DFT results

[LDA on PBEsol geometries] TiSi₂ (titanium disilicide) [#70], Zr randomly substituted for Ti, c = 11.9/100 per lattice site, or 36% relative to Ti sites only: density of states at the Fermi level = 0.38 states/(eV atom)
[PBEsol on rescaled r²SCAN geometries] Nb₃Al (triniobium aluminide) [#223], free-standing [100] NW (diameter 1.02 nm), 24 atoms per unit cell, composition Al₆Nb₁₈: density of states at the Fermi level = 1.12 states/(eV atom)
[DFT-r2SCAN] Ti (titanium) [#194], free-standing [0001] NW (diameter 1.07 nm), 24 atoms per unit cell (remark: magnetic here, unlike the bulk, perhaps spuriously; functionals differ widely on its moments): density of states at the Fermi level = 0.818 states/(eV atom)
[LDA on PBEsol geometries] NiSi (nickel monosilicide) [#62], Pd randomly substituted for Ni, c = 3.1/100 per lattice site, or 6% relative to Ni sites only: density of states at the Fermi level = 0.27 states/(eV atom)